DFT results

At the RPBE on r2SCAN geometries level, Bi in solid solution in molybdenum monocarbide [P-6m2] (chemical potentials bounded by the elemental phases or spontaneous vacancy formation, competing compounds not considered) (remark: the same calculation in r2SCAN missed its lab check) shows a Q (V_C mechanism, equilibrium, Mo-rich, from the most stable site) of 6.48 eV and an equilibrium activation energy Q for diffusion via C vacancies in the C-rich limit, measured from its lowest-energy site of 7.58 eV.
At the r²SCAN level, Zn in solid solution in zirconium(IV) carbide [Fm-3m] (chemical potentials bounded by the elemental phases or spontaneous vacancy formation, competing compounds not considered) (remark: this method missed its lab check) shows a Q (V_C mechanism, equilibrium, Zr-rich, from the most stable site) of 3.15 eV and an equilibrium activation energy Q for diffusion via C vacancies in the C-rich limit, measured from its lowest-energy site of 4.30 eV.